Computed values

* Cl-loss channel forming SOCl⁻ in DEA to gaseous SOCl2: B2GP-PLYP-D3(BJ)//ωB97X-D3(BJ) (remark: not checked against measurements; a ground state's spin is unsure) 0 K thermochemical threshold energy 0.19 eV